Computed values

Task: estimate the PBE+D3 result for the point defect In_Cd in wurtzite cadmium sulphide (P6_3mc, hexagonal) (1 of 18 replaced) (remark: doubtful: it includes the strain energy of another functional's geometry).
Answer: substitution energy 0.67 eV